According to LAK ΔSCF on r²SCAN geometries, an O atom (neighbours Ga at 1.88 Å (which has 4 O), In at 2.03 Å (5 O), In at 2.11 Å (3 O); 3.15 Å from the defect) at an O vacancy (charge 0; the missing O was bonded to 1 In and 2 Ga; nearest metals In at 1.6 Å, Ga at 1.6 Å, Ga at 2.5 Å, Ga at 3.3 Å and Ga at 3.6 Å) in low-density a-InGaZnO4 model with ρ = 4.75 g·cm⁻³ (remark: not checked against measurements; a learned potential made the glass; includes a lasting rearrangement of the glass) has an O 1s core-level shift (CLS) from the mean O binding energy in the pristine film of -0.34 eV.